- orthorhombic K3Gd(BO3)2 (Pnnm, No. 58): r2SCAN meta-GGA D_calc 3.61 g cm⁻³
- cubic TiRhZn4 (F-43m, No. 216): r2SCAN meta-GGA D_calc 8.28 g cm⁻³
- SmSbTe (P4/nmm): r2SCAN+rVV10 D_calc 7.67 g cm⁻³
- tetragonal Ni3Pt4Si (I4/mmm, No. 139): r2SCAN meta-GGA D_calc 15.5 g cm⁻³
- Bi3TeO7 (C2221): r2SCAN meta-GGA D_calc 8.54 g cm⁻³
- orthorhombic LaPd5P2 (Immm, No. 71): r2SCAN meta-GGA (remark: elastically unstable) D_calc 8.99 g cm⁻³
- tetragonal La2Pt4GaSn3 (P-4m2, No. 115): r2SCAN meta-GGA D_calc 11.2 g cm⁻³
- trigonal EuCrTeO6 (P-31c, No. 163): r2SCAN meta-GGA D_calc 6.16 g cm⁻³
- tetragonal Sr2Ni3PtSn4 (P-4m2, No. 115): r2SCAN meta-GGA D_calc 7.96 g cm⁻³
- tetragonal TiFe3Al2 (P4/mmm, No. 123): r2SCAN meta-GGA D_calc 6.05 g cm⁻³
- monoclinic Mg4RhBi (C2/c, No. 15): r2SCAN meta-GGA D_calc 4.62 g cm⁻³
- monoclinic V2MoO8 (Cm, No. 8): r2SCAN+rVV10 D_calc 3.80 g cm⁻³
- rhombohedral Tl2PbOsO6 (R-3, No. 148): r2SCAN meta-GGA (remark: elastically unstable) D_calc 9.72 g cm⁻³
- rhombohedral Ag7BiF12 (R-3, No. 148): r2SCAN meta-GGA D_calc 6.40 g cm⁻³
- Ag2Mg(CO3)2 (C2/m): r2SCAN meta-GGA D_calc 4.91 g cm⁻³
- tetragonal BaAl4 (I4/mmm, No. 139): r2SCAN meta-GGA D_calc 3.44 g cm⁻³; vs lab value: density = 3.54 g/cm³ (X-ray density)
- monoclinic Sr2Ti2O5 (C2/m, No. 12): r2SCAN+U D_calc 4.76 g cm⁻³
- hexagonal Zr3Ti3Ga2Si (P-62m, No. 189): r2SCAN meta-GGA D_calc 5.91 g cm⁻³
- tetragonal RbNa2TaSe4 (I-42m, No. 121): r2SCAN+rVV10 D_calc 4.22 g cm⁻³
- Y2Sc6O (I4/mmm): r2SCAN meta-GGA D_calc 3.59 g cm⁻³
- orthorhombic La3MoO7 (Cmcm, No. 63): r2SCAN+U D_calc 6.26 g cm⁻³
- monoclinic vanadium(IV) selenide (P21/m, No. 11): r2SCAN+rVV10 D_calc 5.57 g cm⁻³
- orthorhombic In2Cr2F7 (Cmmm, No. 65): r2SCAN+U D_calc 5.03 g cm⁻³
- cubic ZnCo4S8 (F-43m, No. 216): r2SCAN meta-GGA D_calc 4.35 g cm⁻³